clean TiN(100) surface, reaction RuCp2 → C10H9Ru* + H* (by C-H scission, with the H going to the surface's N; RuCp2 = bis(cyclopentadienyl)ruthenium) at a full inhibitor layer of 3-hexyne (bound by hexyne → C6H9* + ½ H2; 2.8 per nm²), simulation cell cross-section 1.78 nm²; r2SCAN+rVV10 (remark: a spectator ligand has slipped on or left its metal; an unconfirmed saddle); QTAIM charge of the reacting Ti atom at the transition state: 1.89 e; QTAIM charge of the reacting N atom at the transition state: -1.70 e; QTAIM charge of the reacting C atom at the transition state: -0.44 e; QTAIM charge of the reacting H atom at the transition state: 0.35 e
amorphous TiO2 with 4.1 OH per nm², reaction C4H9S* + H2 → BuSH + H* at a full inhibitor layer of butanethiol (bound by BuSH + OH* → C4H9S* + H2O; 2.7 per nm²), 1.46 nm² cell; r2SCAN+rVV10 (remark: one patch of a glass that a learned potential made); QTAIM charge of the reacting Ti atom at the transition state: 2.19 e; QTAIM charge of the reacting S atom at the transition state: -0.28 e
bare C54-TiSi2(001), reaction Hf(NMe2)4 → C8H23HfN4* + H* (by C-H scission; Hf(NMe2)4 = tetrakis(dimethylamido)hafnium) at a full inhibitor layer of acetic acid (bound by AcOH → C2H3O2* + H*; 3.2 per nm²), less one molecule per cell,, 1.57 nm² cell; r2SCAN+rVV10 (remark: the slab has a lower form); QTAIM charge of the reacting Ti atom at the transition state: 1.37 e; QTAIM charge of the reacting Si atom at the transition state: -0.61 e; QTAIM charge of the reacting C atom at the transition state: 0.50 e; QTAIM charge of the reacting H atom at the transition state: -0.48 e